1. orthorhombic Au₂O₅Pb (space group Cmcm, orthorhombic): r2SCAN+rVV10 crystal density 10.29 g/cc, E_compound − E_competing phases 168 meV atom⁻¹, cohesive energy (E_coh) 3.51 eV/atom, total DOS at the Fermi energy 0.20 per eV per atom